Calculated properties

Calculations on Ni on Ge's site in diamond-cubic Ge (Fd-3m) (neutral, 1e20 defects/cm³) with r2SCAN + T-matrix and Boltzmann transport (remark: this method missed its lab check; rough, as its electronic state depends on the k-points) yield a mean phonon-defect scattering rate τ⁻¹ at 0.5 THz from the mass perturbation V$_M$ alone of 0.00040 ns⁻¹, a mean phonon-defect scattering rate τ⁻¹ at 1 THz from the mass perturbation V$_M$ alone of 0.0071 ns⁻¹, a mean phonon-defect scattering rate τ⁻¹ at 1.5 THz from the mass perturbation V$_M$ alone of 0.047 ns⁻¹, a mean phonon-defect scattering rate τ⁻¹ at 2 THz from the mass perturbation V$_M$ alone of 0.36 ns⁻¹, a mean phonon-defect scattering rate τ⁻¹ at 3 THz from the mass perturbation V$_M$ alone of 1.4 ns⁻¹ and a mean phonon-defect scattering rate τ⁻¹ at 4 THz from the mass perturbation V$_M$ alone of 0.76 ns⁻¹.
With PBEsol (partly with r2SCAN force constants) + T-matrix and Boltzmann transport, we obtain for a Ba$_\text{In}$ center in bixbyite indium sesquioxide (Ia$\bar{3}$) (S$_6$ site of the In sublattice, net charge -1, 1x10^20 defects per cm^3, ignoring scattering by free electrons and holes) (remark: the same calculation in r2SCAN missed its lab check on dopants that give free carriers; rough, as an atom is too loosely held to be harmonic) a mean phonon-defect scattering rate τ⁻¹ at 0.5 THz from the mass perturbation V$_M$ alone of 0.00066 ns⁻¹, a mean phonon-defect scattering rate τ⁻¹ at 1 THz from the mass perturbation V$_M$ alone of 0.011 ns⁻¹, a mean phonon-defect scattering rate τ⁻¹ at 1.5 THz from the mass perturbation V$_M$ alone of 0.067 ns⁻¹, a mean phonon-defect scattering rate τ⁻¹ at 2 THz from the mass perturbation V$_M$ alone of 0.30 ns⁻¹, a mean phonon-defect scattering rate τ⁻¹ at 3 THz from the mass perturbation V$_M$ alone of 5.3 ns⁻¹ and a mean phonon-defect scattering rate τ⁻¹ at 4 THz from the mass perturbation V$_M$ alone of 4.0 ns⁻¹.
With PBEsol (partly with r2SCAN force constants) + T-matrix and Boltzmann transport, we obtain for a Rh$_\text{C}$ center in 4H-carborundum (P6$_3$mc) (4H structure, rhodium relaxes away from the quasi-cubic carbon site, net charge -1, 1 × 10^20 defects/cm^3, ignoring scattering by free carriers) (remark: the same calculation in r2SCAN missed its lab check on dopants that give free carriers; from a small supercell, whose images affect the defect strongly) a mean phonon-defect scattering rate τ⁻¹ at 2 THz from the mass perturbation V$_M$ alone of 1.1 ns⁻¹, a mean phonon-defect scattering rate τ⁻¹ at 3 THz from the mass perturbation V$_M$ alone of 8.6 ns⁻¹, a mean phonon-defect scattering rate τ⁻¹ at 4 THz from the mass perturbation V$_M$ alone of 59 ns⁻¹, a mean phonon-defect scattering rate τ⁻¹ at 6 THz from the mass perturbation V$_M$ alone of 290 ns⁻¹, a mean phonon-defect scattering rate τ⁻¹ at 8 THz from the mass perturbation V$_M$ alone of 74 ns⁻¹ and a mean phonon-defect scattering rate τ⁻¹ at 12 THz from the mass perturbation V$_M$ alone of 76 ns⁻¹.
With HSE06 (partly with r2SCAN force constants) + T-matrix and Boltzmann transport, we obtain for a Si$_\text{Zn}$ center in IGZO (R3m) (ordered model, q = +2, n$_{def}$ = 1×10²⁰ cm⁻³, without phonon-carrier scattering) (remark: the same calculation in r2SCAN missed its lab check on dopants that give free carriers; the real, disordered material conducts heat much less well) a mean phonon-defect scattering rate τ⁻¹ at 1.5 THz from the mass perturbation V$_M$ alone of 0.15 ns⁻¹.
Calculations on vanadium at the gallium position in β-gallia (C2/m) (octahedral Ga position, defect charge +2, N$_{defect}$ = 1 x 10^20 cm^-3, carrier scattering of phonons omitted) with HSE06 (partly with r2SCAN force constants) + T-matrix and Boltzmann transport (remark: the same calculation in r2SCAN missed its lab check on dopants that give free carriers; the change in the bonds probably reaches beyond the atoms calculated) yield a mean phonon-defect scattering rate τ⁻¹ at 1.5 THz from the mass perturbation V$_M$ alone of 0.030 ns⁻¹, a mean phonon-defect scattering rate τ⁻¹ at 2 THz from the mass perturbation V$_M$ alone of 0.11 ns⁻¹, a mean phonon-defect scattering rate τ⁻¹ at 3 THz from the mass perturbation V$_M$ alone of 0.56 ns⁻¹, a mean phonon-defect scattering rate τ⁻¹ at 4 THz from the mass perturbation V$_M$ alone of 4.5 ns⁻¹ and a mean phonon-defect scattering rate τ⁻¹ at 6 THz from the mass perturbation V$_M$ alone of 9.5 ns⁻¹.
With r2SCAN + T-matrix and Boltzmann transport, we obtain for an As$_\text{O}$ center in monoclinic hafnium dioxide (P2$_1$/c) (O_3c site, defect charge +5, As relaxed to an interstitial-like position next to the vacated site, n$_{def}$ = 1×10²⁰ cm⁻³, without scattering by free carriers) (remark: this method missed its lab check on dopants that give free carriers; the host's anharmonic force constants fit less well than usual) a mean phonon-defect scattering rate τ⁻¹ at 1.5 THz from the mass perturbation V$_M$ alone of 0.18 ns⁻¹, a mean phonon-defect scattering rate τ⁻¹ at 2 THz from the mass perturbation V$_M$ alone of 0.73 ns⁻¹, a mean phonon-defect scattering rate τ⁻¹ at 3 THz from the mass perturbation V$_M$ alone of 19 ns⁻¹, a mean phonon-defect scattering rate τ⁻¹ at 4 THz from the mass perturbation V$_M$ alone of 14 ns⁻¹, a mean phonon-defect scattering rate τ⁻¹ at 6 THz from the mass perturbation V$_M$ alone of 27 ns⁻¹ and a mean phonon-defect scattering rate τ⁻¹ at 8 THz from the mass perturbation V$_M$ alone of 42 ns⁻¹.
Calculations on Na on Ga's site in wurtzite GaN (P63mc) (charge +1, 3 unpaired electrons, no free-carrier scattering, 1e20 defects/cm³) with r2SCAN + T-matrix and Boltzmann transport (remark: this method missed its lab check on dopants that give free carriers; leaves out scattering by the defect's spin or reorientation; the change in the bonds probably reaches beyond the atoms calculated; sensitive to a small gap between the defect's levels) yield a mean phonon-defect scattering rate τ⁻¹ at 1 THz from the mass perturbation V$_M$ alone of 0.020 ns⁻¹, a mean phonon-defect scattering rate τ⁻¹ at 1.5 THz from the mass perturbation V$_M$ alone of 0.097 ns⁻¹, a mean phonon-defect scattering rate τ⁻¹ at 2 THz from the mass perturbation V$_M$ alone of 0.30 ns⁻¹, a mean phonon-defect scattering rate τ⁻¹ at 3 THz from the mass perturbation V$_M$ alone of 1.5 ns⁻¹, a mean phonon-defect scattering rate τ⁻¹ at 4 THz from the mass perturbation V$_M$ alone of 5.1 ns⁻¹ and a mean phonon-defect scattering rate τ⁻¹ at 6 THz from the mass perturbation V$_M$ alone of 38 ns⁻¹.
Calculations on a Sr$_\text{Si}$ center in β-trisilicon tetranitride (q = -2, Sr relaxed into a vacancy–Sr_i-like complex, phonon–electron scattering omitted, n$_{def}$ = 1 × 10^20 cm^-3) with r2SCAN + T-matrix and Boltzmann transport (remark: this method missed its lab check on dopants that give free carriers; this method makes the pure crystal's conductivity far too high) yield a mean phonon-defect scattering rate τ⁻¹ at 2 THz from the mass perturbation V$_M$ alone of 0.69 ns⁻¹, a mean phonon-defect scattering rate τ⁻¹ at 3 THz from the mass perturbation V$_M$ alone of 5.9 ns⁻¹, a mean phonon-defect scattering rate τ⁻¹ at 4 THz from the mass perturbation V$_M$ alone of 20 ns⁻¹, a mean phonon-defect scattering rate τ⁻¹ at 6 THz from the mass perturbation V$_M$ alone of 140 ns⁻¹, a mean phonon-defect scattering rate τ⁻¹ at 8 THz from the mass perturbation V$_M$ alone of 88 ns⁻¹ and a mean phonon-defect scattering rate τ⁻¹ at 12 THz from the mass perturbation V$_M$ alone of 58 ns⁻¹.
With PBEsol (partly with r2SCAN force constants) + T-matrix and Boltzmann transport, we obtain for a B$_\text{P}$ center in zinc-blende aluminum monophosphide (charge state 0, 2 unpaired spins, defect concentration 1e20 cm⁻³) (remark: the same calculation in r2SCAN missed its lab check; leaves out scattering by the defect's spin or reorientation; rough, as its electronic state depends on the k-points) a mean phonon-defect scattering rate τ⁻¹ at 1 THz from the mass perturbation V$_M$ alone of 0.022 ns⁻¹, a mean phonon-defect scattering rate τ⁻¹ at 1.5 THz from the mass perturbation V$_M$ alone of 0.12 ns⁻¹, a mean phonon-defect scattering rate τ⁻¹ at 2 THz from the mass perturbation V$_M$ alone of 0.41 ns⁻¹, a mean phonon-defect scattering rate τ⁻¹ at 3 THz from the mass perturbation V$_M$ alone of 3.3 ns⁻¹, a mean phonon-defect scattering rate τ⁻¹ at 4 THz from the mass perturbation V$_M$ alone of 14 ns⁻¹ and a mean phonon-defect scattering rate τ⁻¹ at 6 THz from the mass perturbation V$_M$ alone of 39 ns⁻¹.
With HSE06 (partly with r2SCAN force constants) + T-matrix and Boltzmann transport, we obtain for a Pb$_\text{Mg}$ center in rock-salt magnesium monoxide (1E20 defects/cc, defect charge +2, free-carrier scattering off) (remark: the same calculation in r2SCAN missed its lab check on dopants that give free carriers) a mean phonon-defect scattering rate τ⁻¹ at 2 THz from the mass perturbation V$_M$ alone of 15 ns⁻¹, a mean phonon-defect scattering rate τ⁻¹ at 3 THz from the mass perturbation V$_M$ alone of 690 ns⁻¹, a mean phonon-defect scattering rate τ⁻¹ at 4 THz from the mass perturbation V$_M$ alone of 150 ns⁻¹, a mean phonon-defect scattering rate τ⁻¹ at 6 THz from the mass perturbation V$_M$ alone of 44 ns⁻¹, a mean phonon-defect scattering rate τ⁻¹ at 8 THz from the mass perturbation V$_M$ alone of 26 ns⁻¹ and a mean phonon-defect scattering rate τ⁻¹ at 12 THz from the mass perturbation V$_M$ alone of 22 ns⁻¹.
With PBEsol (partly with r2SCAN force constants) + T-matrix and Boltzmann transport, we obtain for a Ru$_\text{Al}$ center in wurtzite aluminium nitride (charge state -2, 3 unpaired electrons, free-carrier scattering neglected, defect concentration 1 × 10²⁰ cm⁻³) (remark: the same calculation in r2SCAN missed its lab check on dopants that give free carriers; leaves out scattering by the defect's spin or reorientation) a mean phonon-defect scattering rate τ⁻¹ at 2 THz from the mass perturbation V$_M$ alone of 1.4 ns⁻¹, a mean phonon-defect scattering rate τ⁻¹ at 3 THz from the mass perturbation V$_M$ alone of 12 ns⁻¹, a mean phonon-defect scattering rate τ⁻¹ at 4 THz from the mass perturbation V$_M$ alone of 91 ns⁻¹, a mean phonon-defect scattering rate τ⁻¹ at 6 THz from the mass perturbation V$_M$ alone of 130 ns⁻¹, a mean phonon-defect scattering rate τ⁻¹ at 8 THz from the mass perturbation V$_M$ alone of 64 ns⁻¹ and a mean phonon-defect scattering rate τ⁻¹ at 12 THz from the mass perturbation V$_M$ alone of 61 ns⁻¹.
With r2SCAN + T-matrix and Boltzmann transport, we obtain for an Ir$_\text{C}$ center in cubic diamond (carbon) (1E20 defects/cc, defect charge -1, free-carrier scattering off) (remark: this method missed its lab check on dopants that give free carriers) a mean phonon-defect scattering rate τ⁻¹ at 4 THz from the mass perturbation V$_M$ alone of 31 ns⁻¹, a mean phonon-defect scattering rate τ⁻¹ at 6 THz from the mass perturbation V$_M$ alone of 1600 ns⁻¹, a mean phonon-defect scattering rate τ⁻¹ at 8 THz from the mass perturbation V$_M$ alone of 220 ns⁻¹, a mean phonon-defect scattering rate τ⁻¹ at 12 THz from the mass perturbation V$_M$ alone of 73 ns⁻¹, a mean phonon-defect scattering rate τ⁻¹ at 16 THz from the mass perturbation V$_M$ alone of 54 ns⁻¹ and a mean phonon-defect scattering rate τ⁻¹ at 24 THz from the mass perturbation V$_M$ alone of 76 ns⁻¹.
With HSE06 (partly with r2SCAN force constants) + T-matrix and Boltzmann transport, we obtain for a Ba$_\text{Si}$ center in diamond cubic elemental silicon (1×10²⁰ defects per cm³ in the +1 charge state, 1 unpaired spin each, Ba displaced from the lattice site, without phonon-carrier scattering) (remark: the same calculation in r2SCAN missed its lab check on dopants that give free carriers; leaves out scattering by the defect's spin or reorientation; from a small supercell, whose images affect the defect strongly; rough, as an atom is too loosely held to be harmonic) a mean phonon-defect scattering rate τ⁻¹ at 1 THz from the mass perturbation V$_M$ alone of 0.48 ns⁻¹, a mean phonon-defect scattering rate τ⁻¹ at 1.5 THz from the mass perturbation V$_M$ alone of 3.5 ns⁻¹, a mean phonon-defect scattering rate τ⁻¹ at 2 THz from the mass perturbation V$_M$ alone of 22 ns⁻¹, a mean phonon-defect scattering rate τ⁻¹ at 3 THz from the mass perturbation V$_M$ alone of 320 ns⁻¹, a mean phonon-defect scattering rate τ⁻¹ at 4 THz from the mass perturbation V$_M$ alone of 85 ns⁻¹ and a mean phonon-defect scattering rate τ⁻¹ at 6 THz from the mass perturbation V$_M$ alone of 65 ns⁻¹.